At the r2SCAN on HSE06 geometries level, V(Si) in zinc-blende Si0.5Ge0.5 (an ordered alloy, charge +1, spin 1/2, about C3v symmetry, nucleus: Si with 4 Ge at 2.40 to 2.41 Å, 2.41 Å from the atom with the most spin, mean of 3 alike) (remark: sensitive to the k-mesh; the isotropic part lacks core polarization) shows an isotropic HFCC of ²⁹Si of -12.7 MHz and a ²⁹Si anisotropic hyperfine parameter b (with A∥ = a + 2b) of -4.11 MHz.
At the r2SCAN meta-GGA level, Ta(B) in zinc-blende BP (relaxed off-site Ta configuration, +2 charge state) shows a distance r(Ta–P) to the 3 nearest P atoms adjacent to Ta or to its site before relaxation of 2.28 Å, a Ta–P bond-stretching force constant k (3 closest P among the neighbours of Ta and of its original site) of 19.3 eV/Å², a distance r(Ta–B) to the 3 nearest B atoms adjacent to Ta or to its site before relaxation of 2.58 Å, a Ta–B bond-stretching force constant k (3 closest B among the neighbours of Ta and of its original site) of 2.0 eV/Å², a d(Ta–P) for the 4th closest P atom among the neighbours of Ta and of its initial site of 2.66 Å and a Ta–P stretching force constant for the 4th nearest P among the neighbors of Ta and of its initial site of 3.7 eV/Å².
At the r2SCAN+rVV10 level, the reaction MoO2Cl2 → MoO2Cl2* (between the inhibitors) at a full inhibitor layer of hexafluoroacetylacetone (enol) (bound by Hhfac → C5HO2F6* + ½ H2; 2.6 per nm²) on bare molybdenum(110) (A = 1.54 nm² per cell) (remark: not checked against measurements; the inhibitors move aside, over an unknown barrier; the top may be a constrained point on the way into the layer) shows an apparent barrier (transition state vs. separated reactants) of 0.52 eV and a reaction barrier from the adsorbed state of 0.95 eV.
According to transition-state theory on rev-vdW-DF2//r2SCAN+rVV10, the reaction C3H9OSi* + H2 → C3H10OSi + H* at a full inhibitor layer of (dimethylamino)trimethylsilane (bound by SiMe3(NMe2) + H* → SiC3H9* + C2H7N; 2.5 per nm²) on amorphous HfO2 surface with an OH density of 6.7 nm⁻² (supercell area 1.19 nm², p_gas = 10 Pa) (remark: r2SCAN+rVV10 missed its lab check on layers' densities and losses; one patch of a glass that a learned potential made) has an Arrhenius activation energy Ea with the adsorbed state as initial state, T = 250 °C of 1.64 eV, a log10 of the rate constant from the adsorbed state in s⁻¹ at 250 °C of -5.6, a log kb (base 10, backward reaction, s⁻¹) at 250 °C of 12.3 and a log10 of the reactive sticking probability at 250 °C of -18.6.
At the B2GP-PLYP-D3(BJ)//ωB97X-D3(BJ) level, the gas-phase dissociative electron attachment e⁻ + 1,2,4,5-C6H2F4 → C6HF4 (SMILES Fc1[c]c(F)c(F)cc1F) + H⁻ (parent molecule: 1,2,4,5-tetrafluorobenzene) (remark: not checked against measurements) shows a 0 K thermochemical limit for the reaction of 4.53 eV.
At the B2GP-PLYP-D3(BJ)//ωB97X-D3(BJ) level, Cl⁺ fragment ion production via e⁻ + ZnCl2(C2H4) → ZnCl(C2H4) + Cl⁺ + 2e⁻ in the gas phase (remark: not checked against measurements) shows a 0 K thermochemical limit for the reaction of 17.08 eV.
At the DFT (PBEsol) level, a single Al atom adsorbed at an A-type, square-microfaceted step of Pt(111) shows a nearest-neighbor Pt distance at the step foot of 2.44 Å, a Bader atomic charge at the step foot of 1.77 e and an absolute Hirshfeld spin moment at the foot of the step of 0.00 μ_B.
At the r2SCAN meta-GGA level, an H atom (neighbours Ga at 1.56 Å (which has 3 O); nearest O at 2.70 and 2.84 Å) at an O vacancy holding one H (charge 0; as H on metal; the missing O was bonded to 2 In and 1 Ga; nearest metals Ga at 1.7 Å, In at 2.7 Å, Zn at 3.3 Å, Ga at 3.3 Å and In at 3.4 Å) in amorphous InGaZnO4 of low density (4.75 g/cm³) (remark: a learned potential made the glass) shows a s-orbital spin population in the atom's PAW sphere of 0.001 electrons.